SnPb3S4 (P2_1/m, No. 11), (010)-oriented surface, film thickness 4.1 Å; SCAN+rVV10; E_vac − E_VBM 4.99 eV
GaAlSr3As4 (Cm, No. 8); LDA; average DOS within approximately ±0.4 eV of the Fermi level 0.070 states/eV per atom
VTiO4 (P2_1/m, No. 11), (010)-oriented surface, film thickness 5.5 Å; HSE; highest spin magnetic moment among all atomic sites 0.827 Bohr magnetons
LuH2Br (R-3m, No. 166); LDA; harmonic mean of the directional hole effective masses 0.192 mₑ
4Hb-TaSe2 (P63/mmc), Lu substituting for Ta (site 2 of 2), 1 in 12; HSE06+D3(BJ); ΔE_sub -0.56 eV
thortveitite-type Ca2As2O7 (C2/m); HSE; calculated E_gap 5.76 eV
PtMnBaO6 (P312, No. 149), neutral Pt on the Mn site (PtMn), calculated in a cell of 54 atoms; HSE; calculated widest gap in the density of states around E_F 0.739 eV; calculated energy separation between the highest filled and lowest empty states 0.739 eV; total spin magnetic moment of the cell 3 Bohr magnetons; highest spin magnetic moment among all atomic sites 2.666 Bohr magnetons
ordered Hf0.5Ti0.5SiO4 (Pm, No. 6), S substituting for O (SO) (site 8 of 8), substituted fraction x = 1/32; MACE-MPA-0 (machine-learned potential); ΔE_sub 5.09 eV
CdBeO2 (I-42d, No. 122), N substituting for O (NO), with 5% nitrogen; PBE0; calculated widest gap in the density of states around E_F 2.778 eV; calculated energy separation between the highest filled and lowest empty states 2.778 eV; total spin magnetic moment of the cell 1 Bohr magnetons; highest spin magnetic moment among all atomic sites 0.556 Bohr magnetons
Ag2Te3 (Immm, No. 71), (001)-oriented surface, film thickness 9.9 Å; HSE (remark: doubtful); WF 5.01 eV
YMg2As2, (11-20)-oriented film, slab thickness of about 11 Å, indexed in the ordered cell, Mg atoms nearest the surface replaced with In; LDA; average DOS within approximately ±0.2 eV of the Fermi level 0.313 states/eV per atom
WAs2 (Cmc2_1, No. 36), (010)-oriented surface, film thickness 17.6 Å; rev-vdW-DF2; WF 5.00 eV